crystal	symmetry	system	theory	remark	result
TaAs	F-43m	-	DFT-PBE	-	mean density of states in a window of roughly ±0.2 eV centred on E_F 1.219 states/eV per atom; mean Fermi speed 2.776 10⁵ m/s; total energy with respect to the I41md structure 1058 meV atom⁻¹
CdZnS2	P3m1	-1% uniaxial deformation along [0001]	DFT-PBEsol	-	V/N 21.8 Å³ per atom
Cd2SeTe	P3m1	-	PET-OMAD-S (machine-learned potential)	-	V/N 31.1 Å³ per atom
PtNiGe	Pm	-	WC	doubtful: it includes the strain energy of another functional's geometry	ΔH_f -0.29 eV/atom
Ti2SiGe	P-6m2	(0001) biaxial strain, ε = -1.6%	optB88-vdW	doubtful	mean density of states in a window of roughly ±0.2 eV centred on E_F 0.462 states/eV per atom
hexagonal CsMgCl3	P63/mmc	-	PET-OMat-S+D3(BJ) (machine-learned potential)	-	V/N 28.1 Å³ per atom
Hf3IrSi4	Pm	-	PET-OMat-S (machine-learned potential)	-	Voigt–Reuss–Hill shear modulus 66.78 GPa; Young's modulus (Voigt–Reuss–Hill average) 175.6 GPa; Hill-averaged Poisson ratio 0.315; isotropic aggregate V_P 4.811 km/s; transverse sound velocity v_t of the polycrystalline aggregate 2.500 km/s; elastic Debye temperature θ_D 328.4 K
zinc-blende AlP	F-43m	+3.6% uniaxial deformation along [110]	GFN1-xTB (tight binding)	-	V/N 21.9 Å³ per atom
Sc2O2Se	I4/mmm	-	DFT (r2SCAN)	-	V/N 14.8 Å³ per atom
MnFeNi2	Cmmm	biaxially strained by +2.4% in the (100) plane, cell otherwise fixed	PET-OMat-S (machine-learned potential)	-	energy relative to the unstrained structure 13.13 meV atom⁻¹; average of the two in-plane principal stresses (tension taken as positive) 7.474 GPa
Ca3Pb3Nb4S16	C2/m	-	PET-OMAD-S (machine-learned potential)	without LO-TO splitting	highest phonon wavenumber at q = 0 (without LO–TO splitting) 476 cm-1
In3AlGaAs5	Cm	+1% uniaxial deformation along [010]	HSE06@PBE	-	computed direct gap E_g,dir 0.812 eV